First-principles data

A free-standing 1.2 nm diameter [100] nanowire of tantalum phosphide (TaP) (I41md) (24-atom Ta12P12 repeat unit, competing spin configuration, largest moment 0.29 μB, sum of moments 0.01 μB) was studied in RPBE on rescaled r2SCAN geometries (remark: functionals differ widely on its moments), where its energy per 24-atom cell above the magnetic state with local moments of up to 0.3 μB totaling 0.04 μB equals 0.004 eV.